Computed values

We ran PBEsol on F at the fcc Rh Σ9 (114)[1-10] symmetric tilt GB (solute coverage of one atom per 1.23 nm²) (remark: the same calculation in r2SCAN missed its lab check) and found that its segregation energy from a substitutional site in bulk Rh (negative if bound) (most stable site) is -0.88 eV.
We ran RPBE on fluorine at the coincidence-lattice interface of rhodium (111) with the titanium-terminated (111) face of TiN (1 solute per 1.00 nm², 16:13 surface unit cell match, twist angle 13.9°, TiN strain -0.4% and -0.4%) (remark: not checked against measurements; an idealized interface, with no sites tried inside the TiN) and found that its segregation energy from a substitutional site in bulk Rh (negative if bound) (most stable site) is -2.03 eV.